## atomic F adsorbed on GaN(10-10), with one NH2 on each top Ga and one H on each top N, coverage 1.01 per nm²
r2SCAN+rVV10 results
remark: at best metastable, as a reacted form is lower in r2SCAN+rVV10
length of the shortest N-H···F H-bond, measured from the surface H atom to the acceptor: 1.68 angstrom

## α-cristobalite SiO₂(101) (4.9 single silanols per nm²) with adsorbed Si(NCO)₄, intact molecule, surface coverage 0.61 nm^-2
r2SCAN+rVV10 results
minimum H-bond length, surface O-H···O (H···acceptor distance): 1.94 angstrom
largest Si-N bond length change upon adsorption: -0.014 angstrom
largest C-N bond length change upon adsorption: -0.011 angstrom

## hexafluorobutadiene adsorbed on amorphous Al2O3 with 7.2 OH per nm², intact molecule, surface coverage 0.90 nm^-2
r2SCAN+rVV10 results
remark: one small patch, and a learned potential made the glass; the surface is metastable, as it has a lower form
length of the shortest O-H···F H-bond, measured from the surface H atom to the acceptor: 2.01 angstrom
largest C-F bond length change upon adsorption: 0.025 angstrom

## hexafluoroacetylacetone (enol) adsorbed on hydroxylated anatase TiO2(001), with 4.7 terminal OH per nm², intact molecule, surface coverage 0.78 nm^-2
r2SCAN+rVV10 results
remark: the real surface's reconstruction is left out
minimum H-bond length, surface O-H···O (H···acceptor distance): 1.81 angstrom
largest O-H bond length change upon adsorption: -0.019 angstrom

## iPrOH adsorbed on θ-TaN(0001), with a full layer of NH in the places of the next N, intact molecule, surface coverage 1.12 nm^-2
r2SCAN+rVV10 results
remark: an idealized termination
d_min(H···N) for O-H···N hydrogen bonds donated by the adsorbate: 2.37 angstrom
largest O-H bond length change upon adsorption: 0.011 angstrom

## tBuOH adsorbed on TiN(111), with a full layer of NH in the places of the next N, coverage 1.08 per nm², intact
r2SCAN+rVV10 results
remark: an idealized termination
d_min(H···N) for O-H···N hydrogen bonds donated by the adsorbate: 2.31 angstrom

## N₂H₄ on Si(100)-(2×1) where every dimer carries one NH₂ on one atom and one H on the other, the NH₂ always on the same side of the row, intact molecule, surface coverage 0.85 nm^-2
r2SCAN+rVV10 results
minimum H-bond length, surface N-H···N (H···acceptor distance): 2.07 angstrom
largest N-H bond length change upon adsorption: 0.006 angstrom
largest Δr(N–N) upon adsorption: 0.000 angstrom

## EtOH adsorbed on Ge(100)-(2×1), with one Cl on each dimer atom, intact molecule, surface coverage 0.78 nm^-2
r2SCAN+rVV10 results
d_min(H···Cl) for O-H···Cl hydrogen bonds donated by the adsorbate: 2.54 angstrom
largest C-O bond length change upon adsorption: 0.018 angstrom
largest C-H bond length change upon adsorption: -0.010 angstrom